Sr3MnNb2O9 (space group P-3m1) by HSE -> calculated energy gap 2.36 eV
Zr<sub>2</sub>PdC (space group #63) by r²SCAN -> Zr 4d orbital occupancy per atom 2.8, occupied Zr 4d band center relative to the Fermi level -2.56 eV, Pd 4d orbital occupancy per atom 9.3, occupied Pd 4d band center relative to the Fermi level -3.28 eV, C 2p orbital occupancy per atom 3.3, occupied C 2p band center relative to the Fermi level -3.04 eV
BaAg<sub>2</sub>SnGe (space group #129) by r²SCAN -> wavelength of the dip in reflectivity 480 nm, reflectivity at the dip 36 %
K3La3HfTe8 (space group R-3m) by r²SCAN+rVV10 -> atomic volume 39.4 Å^3/atom
Tl<sub>2</sub>BaMnCl<sub>6</sub> (space group #14) by r²SCAN+U+rVV10 -> hull distance 66 meV atom⁻¹, ρ 4.61 g/cc, DFT+SOC formation energy -1.756 eV per atom
Ba<sub>3</sub>Au<sub>4</sub> (space group #63) by r²SCAN -> maximum ρλ over the transport axes 28.3 ×10⁻¹⁶ Ω m²
MoRh<sub>6</sub>Zn<sub>5</sub> (space group #65) by r²SCAN -> atomic volume 13.6 Å^3/atom
CeYGeCl<sub>2</sub> (space group #156) by r²SCAN+rVV10 -> atomic volume 27.6 Å^3/atom
Ag<sub>2</sub>SnGeS<sub>4</sub> (space group #40) by r²SCAN -> electron effective mass for density of states calculations 1.4 m_e, conduction band effective density of states N<sub>c</sub> at 300 K 4.2e+19 cm^-3, ΔE to next CB 0.23 eV, hole effective mass 0.93 m_e, hole density-of-states effective mass 2.2 m_e, N<sub>V</sub> (300 K) 8.1e+19 cm^-3
Ba<sub>2</sub>Mn<sub>2</sub>TiSi<sub>2</sub>O<sub>9</sub>(PO<sub>4</sub>) (space group #2) by HSE -> calculated minimum direct band gap 1.60 eV
Ag<sub>6</sub>Zn<sub>6</sub>In (space group #71) by r²SCAN -> atomic volume 16.4 Å^3/atom
NiCr2Se4 (space group C2/m) by r²SCAN shifted to the HSE06 gap -> calculated optical absorption onset relative to E<sub>g</sub> 0.05 eV, direct absorption onset at α = 10 μm⁻¹ 1.23 eV, linear absorption coefficient (direct transitions, 589 nm) 38 per μm, theoretical maximum power conversion efficiency of a 0.5 μm thick solar cell from direct absorption 30.2 %